At the r2SCAN level, ScFeGa [Imma] shows a compression modulus of 105 GPa.
At the r2SCAN level, GdPdHg [P-62m] shows a compression modulus of 93 GPa.
At the r2SCAN level, LaMgPt₂Al₂ [P3̄m1] shows a compression modulus of 103 GPa.
At the r2SCAN level, Ca3PtCu [Pmmn] shows a compression modulus of 37 GPa.
At the r²SCAN+U level, Cr4OF11 [P2] shows a compression modulus of 51 GPa.
At the r2SCAN level, Sc₂HfP₂ [P4/mbm] shows a compression modulus of 114 GPa.
At the r2SCAN level, FeCuAl2 [Fm-3m] shows a compression modulus of 138 GPa.
At the r2SCAN level, PdRh₂S₄ [Fd3̄m] shows a compression modulus of 127 GPa.